Computed values

r2SCAN run on Ga1 Mg1 Pt6 (P4/mmm) finished: elastic tensor component C11 = 301 GPa, elastic tensor component C12 = 183 GPa, elastic tensor component C13 = 182 GPa, elastic tensor component C33 = 306 GPa, elastic tensor component C44 = 107 GPa, elastic tensor component C66 = 109 GPa